[r²SCAN] La₄Se₃S (No. 221): lowest zone-center optical phonon frequency (negative if imaginary) = 71.68 1/cm
[PET-OMat-S (machine-learned potential)] AuMnAs (No. 129) (remark: not the ground state): lowest zone-center optical phonon frequency (negative if imaginary) = 18.72 1/cm
[GGA-PBEsol] CaSnMoO₆ (No. 149): lowest zone-center optical phonon frequency (negative if imaginary) = 45.24 1/cm, average electronic part of the relative permittivity = 4.929, directionally averaged long-wavelength refractive index = 2.220, birefringence (ne − no) = -0.408
[GGA-PBEsol] HfZrN₂ (No. 123), on the lattice of HfTiN2: lowest zone-center optical phonon frequency (negative if imaginary) = 195.7 1/cm
[MACE-MPA-0 (machine-learned potential)] Gd₂YO₂ (No. 139): lowest zone-center optical phonon frequency (negative if imaginary) = 60.74 1/cm
[PET-OMat-S (machine-learned potential)] Fe₂Co₃Pt (No. 65): lowest zone-center optical phonon frequency (negative if imaginary) = -52.00 1/cm
[GGA-PBEsol] LiInO₂ (No. 141), +3.6% biaxial strain in the (100) plane: lowest zone-center optical phonon frequency (negative if imaginary) = 66.90 1/cm, average electronic part of the relative permittivity = 4.440, directionally averaged long-wavelength refractive index = 2.107
[SevenNet-0 (machine-learned potential)] GeSi₂N₄ (No. 74), +1.6% biaxial strain in the (001) plane, other dimensions held: lowest zone-center optical phonon frequency (negative if imaginary) = 153.0 1/cm
[GGA-PBE] TiTaRuCu (F-43m), at 6 GPa: lowest zone-center optical phonon frequency (negative if imaginary) = 130.2 1/cm
[BLYP] Li₃Ag (No. 225), +2.4% biaxial strain in the (001) plane, other dimensions held: lowest zone-center optical phonon frequency (negative if imaginary) = 172.1 1/cm
[TPSS] PbI2, sheet, +2% biaxial strain in its plane: lowest zone-center optical phonon frequency (negative if imaginary) = 54.01 1/cm
[GGA-PBE] LaAuAl (No. 194): lowest zone-center optical phonon frequency (negative if imaginary) = 60.22 1/cm